crystal  symmetry  system  functional  V/N [Å³ per atom]
Ga₂Sn₄BiAs  C2  -  r2SCAN meta-GGA  31.5
Y₂H₂BrI₃  P3̄m1  P3̄m1 ordering, 20% unlike pairs  rev-vdW-DF2  25.2